otherwise H-covered (000-1) surface of 4H-SiC, reaction SiH2Cl2(g) → SiH2Cl* + Cl* (dissociative adsorption) at two neighbouring top atoms (bare C and bare C), surface supercell of 0.98 nm² by RPBE//r2SCAN+rVV10 (remark: not checked against measurements; its electronic state is in doubt) → adsorption energy before reaction (negative if bound) 0.20 eV
SiO2 on strained Si0.75Ge0.25(110), lattice-matched in-plane to Si, Si dangling bond (backed by three Si, a centre of the Pb family) near the interface, 0.7 Å into the Si0.75Ge0.25 from interface 2, total charge +1, reaction: Si-H + H in a bond of the channel → bare Si + H2 by HISS (remark: one path at one site in one model; the H2 is bound to the site; an end point may not be fully relaxed; the same calculation in HSE06 missed its lab check) → forward barrier 1.02 eV, reverse barrier 0.75 eV, reaction energy (final less initial state) 0.27 eV
a regular Ga-O bond near the interface of amorphous HfO2 on amorphous InGaZn4O7, 2.1 Å into the amorphous InGaZn4O7 from interface 1, total charge 0, reaction: Ga-O + H2 → Ga-H + H-O by HSE06 + transition-state theory with a kT/h prefactor (remark: one path at one site in one model; not checked against measurements) → log10 of the zero-point-corrected forward rate per second (at 125 °C) 10.2, log10 of the zero-point-corrected forward rate per second (at 400 °C) 11.5
NH2/NH-terminated amorphous Si3N4 (4.3 NH2/nm², 4.3 NH/nm²), reaction N-H* + RuCp2 → N-Ru(C5H5)* + CpH (RuCp2 = bis(cyclopentadienyl)ruthenium) at a full inhibitor layer of acetylacetone (enol) (bound by Hacac + NH2* → C5H7O2* + NH3; 3.4 per nm²), less one molecule per cell,, supercell area of 1.16 nm² by optB88-vdW//r2SCAN+rVV10 (remark: not checked against measurements; its edge-sharing tetrahedra may be unusually reactive; one patch of a glass that a learned potential made; the slab has a lower form) → transition-state energy (relative to the separated reactants) 2.55 eV, activation barrier (from the adsorbed state) 3.45 eV, shift of the transition-state energy by the inhibitor (inhibited less uninhibited surface, each at its best site) 1.08 eV, reaction energy (from the separated reactants to the adsorbed products) 1.98 eV, reaction energy (from the separated reactants to the separated products) 2.30 eV
cubic Al2Y [#227], Al_Y–V_Y defect complex by RPBE + transition-state theory with r2SCAN vibrations (remark: the same calculation in r2SCAN missed its lab check on diffusion in compounds) → log10 of the defect's own diffusion coefficient in cm²/s at 300 °C -14.2
PSG with a cation fraction P/(P + Si) of 1/9 (model Si32P4O74), reaction Si-O + H2 → Si-H + H-O of one molecule with one Si-O bond, for one 1.63 Å Si–O bond chosen for its low-energy transition state, attacked Si coordinated by 4 O, leaving O by 2 Si, Si–O–Si angle 132° by r2SCAN on r2SCAN+rVV10 geometries (remark: not checked against measurements; the glass is a bond-switching model) → energy of the molecule beside the bond before it reacts (relative to the free gas and the empty glass) -0.05 eV
AlMe2Cl adsorbed on Si(111), with one CH3 on each top Si atom, adsorbed as the whole molecule, 0.87 per square nanometre by rev-vdW-DF2//r2SCAN+rVV10 (remark: not checked against measurements) → adsorption energy (against half a free [AlMe2Cl]2 molecule) 0.23 eV
bulk GaAs (F-43m) in which 3.12% of the gallium sites are occupied by carbon (impurity density 6.9×10²⁰ cm⁻³), periodic charge-neutral doping, pristine r2SCAN lattice constants, SOC not included by HSE06 on r2SCAN geometries (remark: not checked against measurements; its carriers are neither clearly free nor bound) → shift of the valence band edge on doping (aligned at the host's cores) -0.026 eV, spectral weight kept by the valence band edge 97 %, share of the valence band edge on C 0.6 %
gaseous CH3CH2OH, p = 10 Pa, p(N2) = 100 Pa by unimolecular rate theory on CCSD(T)//PBE0-D3(BJ) (remark: the same calculation in ωB97M-V missed its lab check on main-group rates) → log10 of the total one-step unimolecular decomposition rate in s⁻¹ (100 °C) -25.4, log10 of the total one-step unimolecular decomposition rate in s⁻¹ (200 °C) -17.1, log10 of the total one-step unimolecular decomposition rate in s⁻¹ (300 °C) -11.8, log10 of the total one-step unimolecular decomposition rate in s⁻¹ (400 °C) -7.9, temperature at which the total one-step unimolecular decomposition rate reaches 0.01 s⁻¹ 650 °C
Cl-doped β-Ga2O3 (C2/m, 5.56% of O sites substituted, 3.2×10²¹ cm⁻³), periodic array of neutral dopants, site beside 3 Ga (1 of them tetrahedral), at the undoped r2SCAN lattice, no spin-orbit coupling by TASK on r2SCAN geometries (remark: not checked against measurements) → Fermi level above the conduction band edge (undoped host with as many electrons in rigid bands) 1.813 eV, density of states at the Fermi level (undoped host with as many electrons in rigid bands) 3.6e+21 per eV per cm³
gas-phase dissociative electron attachment e⁻ + RuCp(CO) → Ru(CO) + Cp⁻ by CCSD(T)//ωB97X-D3(BJ) (remark: not checked against measurements; some of this molecule's thresholds have a large triples correction) → thermochemical threshold energy at 0 K 2.02 eV
amorphous SiO2 with 4.1 Si-CH3 per nm², recoil ejection of H from the surface, T = 0 K, cell area A = 1.45 nm², E_recoil = 5.086 eV, outward and ⊥ surface, outermost H bound to 1 surface C, single trajectory by r2SCAN molecular dynamics (remark: a learned potential made the glass) → force pulling the H back (at 1.83 fs) 4.35 eV/Å, force pulling the H back (at 4.27 fs) 3.69 eV/Å, force pulling the H back (at 8.17 fs) 1.23 eV/Å, force pulling the H back (at 16.93 fs) 0.17 eV/Å, force pulling the H back (at 31.77 fs) 0.00 eV/Å